HfSiO4 on (001) silicon, Si dangling bond (backed by two Si and one O) (charge +1; 1.1 Å into the Si from the interface; nearest its centre are Si at 0.0 Å, O at 1.6 Å and Si at 2.3 Å) in a stack by PBEsol on HSE06 geometries (remark: atoms' shifts narrowly missed their lab check; one small model of the interface) -> initial-state Si 2p binding energy shift due to the defect, for a single atom 0.0 Å from the defect centre 1.26 eV, initial-state O 1s binding energy shift due to the defect, for a single atom 1.6 Å from the defect centre 0.53 eV, initial-state ΔBE(Si 2p) due to the defect (avg. of 2 atoms, 2.3 Å from defect center) 0.63 eV, initial-state Si 2p binding energy shift due to the defect, for a single atom 3.1 Å from the defect centre 0.30 eV, initial-state Si 2p binding energy shift due to the defect, for a single atom 3.2 Å from the defect centre 0.51 eV, initial-state Si 2p binding energy shift due to the defect, for a single atom 3.3 Å from the defect centre 0.46 eV
layer of SiO2 on top of Si3N4, N dangling bond (backed by two Si) with Se in place of the N (charge +1; spin moment 1 μB; 5.5 Å into the amorphous Si3N4 from the interface; nearest its centre are Se at 0.0 Å, Si at 2.3 Å and Si at 2.3 Å) in a stack by PBEsol on HSE06 geometries (remark: atoms' shifts narrowly missed their lab check; one small model of the interface) -> initial-state Si 2p binding energy shift due to the defect, for a single atom 3.1 Å from the defect centre 0.49 eV, defect-induced N 1s BE shift without final-state effects (one atom 3.2 Å from the defect center, lower signed value of the 2 site types there) 0.78 eV, defect-induced chemical shift of the nitrogen 1s binding energy (initial state, one atom, higher-valued of 2 environments at 3.2 Å from the defect centre) 1.00 eV, initial-state Si 2p binding energy shift due to the defect, for a single atom 3.4 Å from the defect centre 0.61 eV, initial-state N 1s binding energy shift due to the defect, for a single atom 3.5 Å from the defect centre 0.59 eV, defect-induced Si 2p BE shift without final-state effects (one atom 3.5 Å from the defect center, lower signed value of the 2 site types there) 0.50 eV
SiO2 on Si0.75Ge0.25(001) biaxially strained to the Si lattice constant, Si vacancy (charge -2; 8.9 Å into the Si0.75Ge0.25 from the interface; nearest its centre are Si at 1.2 Å, Si at 2.1 Å and Si at 2.1 Å) in a stack by PBEsol on HSE06 geometries (remark: atoms' shifts narrowly missed their lab check; one small model of the interface; the alloy is an ordered stand-in) -> initial-state Si 2p binding energy shift due to the defect, for a single atom 1.2 Å from the defect centre 0.45 eV, initial-state ΔBE(Si 2p) due to the defect (avg. of 2 atoms, 2.1 Å from defect center) -0.56 eV, initial-state Ge 2p binding energy shift due to the defect, for a single atom 2.1 Å from the defect centre -0.70 eV, initial-state Si 2p binding energy shift due to the defect, for a single atom 3.5 Å from the defect centre -0.48 eV, initial-state Ge 2p binding energy shift due to the defect, for a single atom 3.5 Å from the defect centre -0.77 eV, defect-induced Si 2p BE shift without final-state effects (one atom 3.6 Å from the defect center, lower signed value of the 2 site types there) -0.42 eV
HfO2/SiO2/Si0.75Ge0.25(001) (channel strained to Si), Si dangling bond (backed by two Ge and one Si) with added Cl (charge 0; 0.1 Å into the Si0.75Ge0.25 from the Si0.75Ge0.25/SiO2 interface at the channel's lower face; nearest its centre are Cl at 1.0 Å, Si at 1.0 Å and Ge at 2.7 Å) in a stack by PBEsol on HSE06 geometries (remark: atoms' shifts narrowly missed their lab check; one small model of the interface; the alloy is an ordered stand-in) -> initial-state Si 2p binding energy shift due to the defect, for a single atom 4.5 Å from the defect centre -0.02 eV, initial-state Si 2p binding energy shift due to the defect, for a single atom 4.6 Å from the defect centre 0.09 eV, initial-state O 1s binding energy shift due to the defect, for a single atom 4.6 Å from the defect centre 0.00 eV
SiO2 on Si(001), In on Si's site with added H (charge 0; 3.2 Å into the Si from the interface; nearest its centre are H at 1.0 Å, In at 1.0 Å and Si at 2.3 Å) in a stack by PBEsol on HSE06 geometries (remark: atoms' shifts narrowly missed their lab check; one small model of the interface) -> initial-state Si 2p binding energy shift due to the defect, for a single atom 3.6 Å from the defect centre 0.16 eV, initial-state Si 2p binding energy shift due to the defect, for a single atom 3.7 Å from the defect centre 0.07 eV, initial-state Si 2p binding energy shift due to the defect, for a single atom 3.8 Å from the defect centre 0.10 eV, initial-state Si 2p binding energy shift due to the defect, for a single atom 3.9 Å from the defect centre 0.12 eV, initial-state O 1s binding energy shift due to the defect, for a single atom 4.1 Å from the defect centre 0.11 eV, initial-state ΔBE(Si 2p) due to the defect (avg. of 2 atoms, 4.3 Å from defect center) -0.01 eV
amorphous SiO2 on an amorphous InGaZnO4 substrate (structural model 2), O vacancy with added Cl (charge +1; 0.4 Å into the amorphous SiO2 from the interface; nearest its centre are Cl at 0.0 Å, Si at 2.1 Å and In at 2.6 Å) in a stack by PBEsol on HSE06 geometries (remark: atoms' shifts narrowly missed their lab check; one small model of the interface; includes a wider rearrangement of the stack) -> initial-state Si 2p binding energy shift due to the defect, for a single atom 2.1 Å from the defect centre 0.87 eV, initial-state In 3d binding energy shift due to the defect, for a single atom 2.6 Å from the defect centre 0.66 eV, defect-induced O 1s BE shift without final-state effects (one atom 2.9 Å from the defect center, lower signed value of the 2 site types there) -0.91 eV, defect-induced chemical shift of the oxygen 1s binding energy (initial state, one atom, higher-valued of 2 environments at 2.9 Å from the defect centre) 0.37 eV, defect-induced O 1s BE shift without final-state effects (one atom 3.0 Å from the defect center, lower signed value of the 2 site types there) 0.56 eV, defect-induced chemical shift of the oxygen 1s binding energy (initial state, one atom, higher-valued of 2 environments at 3.0 Å from the defect centre) 0.79 eV
SiO2 on the polar faces of 4H-SiC (model 4), regular C-C bond with added 2 H (charge 0; 0.6 Å into the 4H-SiC from the interface at the Si face (0001) of 4H-SiC; nearest its centre are C at 0.4 Å, H at 1.1 Å and C at 1.3 Å) in a stack by PBEsol on HSE06 geometries (remark: atoms' shifts narrowly missed their lab check; one small model of the interface; the named bond stays whole, and another breaks) -> initial-state Si 2p binding energy shift due to the defect, for a single atom 2.8 Å from the defect centre 0.11 eV, initial-state Si 2p binding energy shift due to the defect, for a single atom 2.9 Å from the defect centre -0.16 eV, initial-state O 1s binding energy shift due to the defect, for a single atom 3.1 Å from the defect centre 0.02 eV, initial-state C 1s binding energy shift due to the defect, for a single atom 3.2 Å from the defect centre -0.02 eV, initial-state O 1s binding energy shift due to the defect, for a single atom 3.2 Å from the defect centre 0.01 eV, initial-state C 1s binding energy shift due to the defect, for a single atom 3.3 Å from the defect centre 0.17 eV
GaN capped with Si3N4 on its polar surfaces, N vacancy (charge 0; spin moment 1 μB; 5.1 Å into the amorphous Si3N4 from the interface at the Ga face (0001) of GaN; nearest its centre are Si at 1.4 Å, Si at 2.0 Å and N at 2.7 Å) in a stack by PBEsol on HSE06 geometries (remark: atoms' shifts narrowly missed their lab check; one small model of the interface; includes a wider rearrangement of the stack; atoms move off their sites; a lower structure may be missing) -> initial-state Si 2p binding energy shift due to the defect, for a single atom 1.4 Å from the defect centre -0.91 eV, initial-state Si 2p binding energy shift due to the defect, for a single atom 2.0 Å from the defect centre -1.17 eV, initial-state N 1s binding energy shift due to the defect, for a single atom 2.7 Å from the defect centre -0.44 eV, defect-induced N 1s BE shift without final-state effects (one atom 2.8 Å from the defect center, lower signed value of the 2 site types there) -1.51 eV, defect-induced chemical shift of the nitrogen 1s binding energy (initial state, one atom, higher-valued of 2 environments at 2.8 Å from the defect centre) -0.12 eV, initial-state N 1s binding energy shift due to the defect, for a single atom 2.9 Å from the defect centre -0.15 eV
HfO2 on (001) silicon, Si dangling bond (backed by two Si and one O) with added NH2 (charge 0; 0.4 Å into the amorphous HfO2 from the interface; nearest its centre are N at 0.3 Å, H at 1.0 Å and H at 1.1 Å) in a stack by PBEsol on HSE06 geometries (remark: atoms' shifts narrowly missed their lab check; one small model of the interface) -> initial-state Si 2p binding energy shift due to the defect, for a single atom 4.9 Å from the defect centre -0.06 eV
Si3N4 on the polar faces of Al0.25Ga0.75N, Si dangling bond (backed by three N) (charge -1; 5.2 Å into the amorphous Si3N4 from the interface at the N face (000-1) of Al0.25Ga0.75N; nearest its centre are Si at 0.0 Å, N at 1.8 Å and N at 1.8 Å) in a stack by PBEsol on HSE06 geometries (remark: atoms' shifts narrowly missed their lab check; one small model of the interface) -> initial-state Si 2p binding energy shift due to the defect, for a single atom 0.0 Å from the defect centre -1.24 eV, initial-state ΔBE(N 1s) due to the defect (avg. of 2 atoms, 1.8 Å from defect center) -0.70 eV, initial-state N 1s binding energy shift due to the defect, for a single atom 1.9 Å from the defect centre -1.04 eV, initial-state Si 2p binding energy shift due to the defect, for a single atom 2.5 Å from the defect centre -0.61 eV, initial-state Si 2p binding energy shift due to the defect, for a single atom 2.7 Å from the defect centre -0.50 eV, initial-state Si 2p binding energy shift due to the defect, for a single atom 2.9 Å from the defect centre -0.56 eV
pseudomorphic Si0.5Ge0.5/Si(001), Ge vacancy (charge -1; spin moment 1 μB; 7.8 Å into the Si0.5Ge0.5 from the interface; nearest its centre are Si at 1.9 Å, Si at 2.0 Å and Ge at 2.0 Å) in a stack by PBEsol on HSE06 geometries (remark: atoms' shifts narrowly missed their lab check; one small model of the interface) -> initial-state Si 2p binding energy shift due to the defect, for a single atom 1.9 Å from the defect centre 0.23 eV, initial-state Si 2p binding energy shift due to the defect, for a single atom 2.0 Å from the defect centre 0.20 eV, initial-state Ge 2p binding energy shift due to the defect, for a single atom 2.0 Å from the defect centre -0.51 eV, initial-state Ge 2p binding energy shift due to the defect, for a single atom 2.1 Å from the defect centre -0.54 eV, initial-state Si 2p binding energy shift due to the defect, for a single atom 3.5 Å from the defect centre 0.10 eV, initial-state Ge 2p binding energy shift due to the defect, for a single atom 3.5 Å from the defect centre -0.10 eV